{"formula": "vanadium iodide VI3", "sg": "No. 63", "xc": "r2SCAN+rVV10", "calculated energy band gap [eV]": 0.73, "observed": "VI3 (phase not stated): band gap = 0.6 eV (bulk)"}
{"formula": "Lu-Ag-Cd compound LuAgCd", "sg": "No. 189", "xc": "DFT (r2SCAN)", "shear modulus G [GPa]": 24, "elastic modulus (E) [GPa]": 66}